First-principles data

r2SCAN+D3(BJ) gives chalcopyrite CuBS₂ ((110) in-plane biaxial strain of +3%) a lowest optical phonon at the zone centre (negative if imaginary) of 95.97 cm⁻¹, a mean electronic relative permittivity of 7.798 and a long-wavelength refractive index (mean over directions) of 2.792.

HISS predicts that Pd₃Cd in Pm-3m has a lowest optical phonon at the zone centre (negative if imaginary) of 128.9 cm⁻¹.

HSEsol gives Pt₂CuLi in Fm-3m a lowest optical phonon at the zone centre (negative if imaginary) of 126.8 cm⁻¹.

PBEsol predicts that Zr₄PdAg in I422 has a lowest optical phonon at the zone centre (negative if imaginary) of 97.72 cm⁻¹.

HISS predicts that Ag₂CoAl₃ in P4/mmm has a lowest optical phonon at the zone centre (negative if imaginary) of 70.05 cm⁻¹.

rVV10 predicts that H₄GeNCl₃ in R3 (pressurized to 1 GPa) (remark: doubtful: it relaxed to a cell whose proportions differ from the given one's by over 8%) has a lowest optical phonon at the zone centre (negative if imaginary) of 63.70 cm⁻¹.

r²SCAN predicts that CaZrP₂O₈ in C2/m has a lowest optical phonon at the zone centre (negative if imaginary) of 37.42 cm⁻¹, a mean electronic relative permittivity of 2.967 and a long-wavelength refractive index (mean over directions) of 1.723.

PBEsol predicts that K₂NaIrH₆ in Fm-3m ((110)-plane biaxial strain: +1.6%, cell clamped out of plane) has a lowest optical phonon at the zone centre (negative if imaginary) of 110.1 cm⁻¹, a mean electronic relative permittivity of 3.518 and a long-wavelength refractive index (mean over directions) of 1.876.

r²SCAN gives AlB2-type ZrB2 in P6/mmm (+0.5% biaxial strain in the (10-10) plane) a lowest optical phonon at the zone centre (negative if imaginary) of 445.3 cm⁻¹.

PBEsol gives KPS in P2₁/m a lowest optical phonon at the zone centre (negative if imaginary) of -149.1 cm⁻¹.

r2SCAN+D3(BJ)-ATM gives BeCd3S4 in P-43m a lowest optical phonon at the zone centre (negative if imaginary) of 55.43 cm⁻¹, a mean electronic relative permittivity of 5.428, a long-wavelength refractive index (mean over directions) of 2.330 and a birefringence (extraordinary less ordinary index) of 0.000.

PBEsol gives Hf₄PdCu in P4/mmm a lowest optical phonon at the zone centre (negative if imaginary) of 58.35 cm⁻¹, a resistivity from phonons at 300 K (in the basal plane) of 21.43 μΩ cm, a resistivity from phonons at 300 K (along c) of 40.09 μΩ cm, an electron-phonon coupling constant λ of 0.373 and an electrons' mean free path at 300 K of 8.984 nm.

Stillinger-Weber (force field) predicts that ordered ZnS₀.₈Te₀.₂ in R3m (pressurized to 1.5 GPa) has a lowest optical phonon at the zone centre (negative if imaginary) of 48.68 cm⁻¹.

SevenNet-l3i5 (machine-learned potential) gives InAsO₂ in R-3m (lattice parameters set to InScO₂ values) a lowest optical phonon at the zone centre (negative if imaginary) of -145.2 cm⁻¹.

r2SCAN+D3(BJ) gives ZrSn₂S₃Se₃ in P3m1 a lowest optical phonon at the zone centre (negative if imaginary) of 21.33 cm⁻¹.

r²SCAN predicts that Ru₄PtAl₅ in P4/mmm has a lowest optical phonon at the zone centre (negative if imaginary) of 69.73 cm⁻¹.

r²SCAN gives CuSn₂ in I4/mcm (lattice parameters set to AgSn₂ values) a lowest optical phonon at the zone centre (negative if imaginary) of 33.23 cm⁻¹.

PBEsol predicts that roquesite (CuInS₂) has a lowest optical phonon at the zone centre (negative if imaginary) of 72.39 cm⁻¹, a mean lattice thermal conductivity at 300 K of 11.77 W/(m K), a lattice thermal conductivity across the c axis at 300 K of 11.55 W/(m K), a lattice thermal conductivity along the c axis at 300 K of 12.21 W/(m K) and a mean lattice thermal conductivity at 300 K with a single isotope of each element of 11.84 W/(m K). In experiments on it, the thermal conductivity is 0.037 W/(cm K) (chalcopyrite).

N12 predicts that PbCdSn₂Se₄ in Pmmm ([100]–[010] shear strain: +3.38%) has a lowest optical phonon at the zone centre (negative if imaginary) of -57.06 cm⁻¹.

PET-OMat-S (machine-learned potential) gives MoSnS₂Te₂ in C2 a lowest optical phonon at the zone centre (negative if imaginary) of 22.06 cm⁻¹.

PBEsol predicts that Mn₃HgS₂Te₂ in P3m1 (remark: not the ground state) has a lowest optical phonon at the zone centre (negative if imaginary) of 19.31 cm⁻¹.

HSE12 gives BaAu₂Ga₂ in I4/mmm (uniaxially strained by +2.25% along [001]) a lowest optical phonon at the zone centre (negative if imaginary) of 54.03 cm⁻¹.

PBEsol predicts that ordered In₀.₅Al₀.₅GaSe₃ in Cm has a lowest optical phonon at the zone centre (negative if imaginary) of 46.92 cm⁻¹.

PBEsol gives Sb₃GaS₄Te₂ in Cm (lattice parameters set to In₃GaS₄Te₂ values) a lowest optical phonon at the zone centre (negative if imaginary) of 30.24 cm⁻¹.